Relaxed structures from a DFT study of these cases:
- solid Ca(C13H25N2)2 (C13H25N2 has SMILES CC(=CC(C)=NC(C)(C)C)[N-]C(C)(C)C); molecular crystal, hypothetical packing copied from the Sr analogue
- gaseous Ca(C13H25N2)2 (C13H25N2 has SMILES CC(=CC(C)=NC(C)(C)C)[N-]C(C)(C)C); hypothetical packing copied from the Sr analogue

They can include metastable forms, forms that only their symmetry keeps from distorting, and reference structures, such as a clean host or a free molecule. Many lattices were held, and may come from another functional.

The crystal (Ca(C13H25N2)2), relaxed in rev-vdW-DF2 with the lattice free:
{"group": "P2_1/c", "cell": {"a": 10.431, "b": 11.218, "c": 23.817, "beta": 95.72}, "sites": [["C", "4e", 0.018, 0.0107, 0.1363], ["C", "4e", 0.0236, 0.0303, 0.2966], ["C", "4e", 0.0398, 0.6407, 0.8641], ["C", "4e", 0.0515, 0.0737, 0.6799], ["C", "4e", 0.0897, 0.5927, 0.6123], ["C", "4e", 0.0965, 0.1559, 0.7299], ["C", "4e", 0.1026, 0.1987, 0.9328], ["C", "4e", 0.1214, 0.1723, 0.454], ["C", "4e", 0.1266, 0.1155, 0.9842], ["C", "4e", 0.2023, 0.1745, 0.8904], ["C", "4e", 0.226, 0.5766, 0.6143], ["C", "4e", 0.2495, 0.2015, 0.6136], ["C", "4e", 0.2586, 0.0742, 0.6357], ["C", "4e", 0.2926, 0.6041, 0.9895], ["C", "4e", 0.305, 0.7067, 0.7594], ["C", "4e", 0.3098, 0.692, 0.4494], ["C", "4e", 0.3124, 0.6242, 0.5767], ["C", "4e", 0.3497, 0.7292, 0.0011], ["C", "4e", 0.3803, 0.0177, 0.6318], ["C", "4e", 0.413, 0.0793, 0.3326], ["C", "4e", 0.4233, 0.7258, 0.242], ["C", "4e", 0.4292, 0.5461, 0.5703], ["C", "4e", 0.4408, 0.575, 0.1664], ["C", "4e", 0.4755, 0.1818, 0.7722], ["C", "4e", 0.4756, 0.649, 0.2928], ["C", "4e", 0.4974, 0.7158, 0.0103], ["Ca", "4e", 0.1997, 0.6759, 0.1243], ["H", "4e", 0.0006, 0.727, 0.8758], ["H", "4e", 0.0135, 0.1848, 0.7518], ["H", "4e", 0.0396, 0.5805, 0.2349], ["H", "4e", 0.043, 0.0195, 0.8314], ["H", "4e", 0.045, 0.5564, 0.3969], ["H", "4e", 0.0496, 0.1507, 0.4835], ["H", "4e", 0.0575, 0.1358, 0.015], ["H", "4e", 0.0589, 0.5866, 0.9026], ["H", "4e", 0.0592, 0.0922, 0.3306], ["H", "4e", 0.0864, 0.077, 0.1556], ["H", "4e", 0.1076, 0.5021, 0.7763], ["H", "4e", 0.1093, 0.1087, 0.4185], ["H", "4e", 0.1158, 0.0208, 0.9728], ["H", "4e", 0.1326, 0.6582, 0.8473], ["H", "4e", 0.1452, 0.2366, 0.7165], ["H", "4e", 0.1646, 0.1074, 0.76], ["H", "4e", 0.165, 0.2139, 0.5827], ["H", "4e", 0.1758, 0.2218, 0.8504], ["H", "4e", 0.1865, 0.6086, 0.9851], ["H", "4e", 0.2039, 0.6883, 0.442], ["H", "4e", 0.2128, 0.0791, 0.8812], ["H", "4e", 0.2184, 0.159, 0.4759], ["H", "4e", 0.2249, 0.1281, 0.0051], ["H", "4e", 0.2295, 0.7291, 0.2685], ["H", "4e", 0.2417, 0.2341, 0.148], ["H", "4e", 0.2634, 0.0007, 0.1386], ["H", "4e", 0.2656, 0.6468, 0.7251], ["H", "4e", 0.2973, 0.2074, 0.9082], ["H", "4e", 0.3236, 0.5658, 0.9504], ["H", "4e", 0.3239, 0.5434, 0.0247], ["H", "4e", 0.3305, 0.6524, 0.7974], ["H", "4e", 0.3359, 0.2253, 0.5932], ["H", "4e", 0.3462, 0.6002, 0.4548], ["H", "4e", 0.3469, 0.7292, 0.4112], ["H", "4e", 0.3645, 0.0685, 0.2897], ["H", "4e", 0.378, 0.0083, 0.3591], ["H", "4e", 0.3815, 0.2223, 0.7771], ["H", "4e", 0.3818, 0.1654, 0.3486], ["H", "4e", 0.4016, 0.5849, 0.3034], ["H", "4e", 0.4261, 0.0357, 0.0955], ["H", "4e", 0.432, 0.5196, 0.526], ["H", "4e", 0.4379, 0.0981, 0.2153], ["H", "4e", 0.4456, 0.0665, 0.607], ["H", "4e", 0.4518, 0.1985, 0.991], ["H", "4e", 0.4602, 0.1157, 0.7379], ["H", "4e", 0.4693, 0.1586, 0.523], ["H", "4e", 0.4744, 0.1723, 0.4489], ["H", "4e", 0.4802, 0.0931, 0.9164], ["H", "4e", 0.4909, 0.6345, 0.6885], ["H", "4e", 0.4987, 0.2066, 0.1702], ["N", "4e", 0.0333, 0.6911, 0.591], ["N", "4e", 0.1628, 0.0172, 0.6569], ["N", "4e", 0.2896, 0.7274, 0.5507], ["N", "4e", 0.3727, 0.6505, 0.1942]]}

A free molecule (26 C, 1 Ca, 50 H and 4 N atoms), relaxed in rev-vdW-DF2:
81
pbc="F F F"
H 3.123 3.882 -1.908
H 3.591 2.932 -3.327
H 4.049 2.37 -1.7
H 3.072 0.212 -2.712
H 2.381 1.045 -4.14
H 1.331 0.096 -3.054
H -0.134 2.19 -2.825
H 0.992 3.128 -3.84
H 0.556 3.713 -2.214
H 1.858 -2.853 3.047
H 0.566 -3.064 1.843
H 1.945 -4.202 1.894
H 2.466 -3.888 -0.501
H 2.631 -2.241 -1.185
H 1.038 -2.827 -0.627
H 4.439 -1.645 0.531
H 4.296 -3.352 1.029
H 4.204 -2.066 2.248
H -0.77 2.973 0.165
H -2.233 3.985 0.27
H -2.246 2.503 -0.73
H -4.279 1.717 0.502
H -4.243 3.188 1.518
H -4.303 1.58 2.276
H -2.21 2.373 3.607
H -1.933 3.849 2.664
H -0.671 2.588 2.727
H -0.326 -2.904 -2.808
H -1.636 -3.021 -4.009
H -1.75 -3.929 -2.49
H -3.993 -2.784 -1.771
H -3.993 -2.029 -3.38
H -4.12 -1.016 -1.912
H -2.209 0.381 -2.724
H -0.662 -0.388 -3.194
H -2.112 -0.638 -4.192
H 3.129 3.867 0.382
H 1.656 3.974 1.359
H 1.566 4.196 -0.405
H 2.34 0.591 3.89
H 3.847 0.055 3.133
H 2.609 -1.142 3.585
H -1.58 0.25 3.981
H -3.296 0.388 3.564
H -2.58 -1.216 3.819
H -2.943 -3.947 -0.539
H -2.251 -4.087 1.087
H -1.2 -4.19 -0.348
H 1.864 2.098 2.391
H -1.809 -2.393 2.248
N 1.624 1.491 -0.884
N 1.888 -0.893 0.935
N -1.863 0.748 1.142
N -1.659 -1.417 -0.94
C 3.252 2.859 -2.282
C 2.201 0.77 -3.089
C 0.775 2.812 -2.806
C 1.651 -3.145 2.008
C 2.121 -2.845 -0.418
C 3.925 -2.333 1.22
C -1.871 2.946 0.207
C -3.884 2.149 1.434
C -1.758 2.761 2.685
C -1.419 -2.98 -2.93
C -3.645 -1.912 -2.34
C -1.755 -0.526 -3.156
C 2.055 3.626 0.395
C 2.762 -0.136 3.181
C -2.394 -0.218 3.405
C -2.078 -3.682 0.083
C 1.959 2.02 -2.22
C 2.406 -2.273 0.985
C -2.345 2.115 1.413
C -2.114 -1.755 -2.302
C 1.823 1.439 1.521
C -1.798 -1.64 1.46
C 1.826 2.122 0.267
C 2.13 0.066 1.809
C -2.017 -0.304 1.93
C -1.849 -2.175 0.139
Ca -0.017 0.012 -0.076
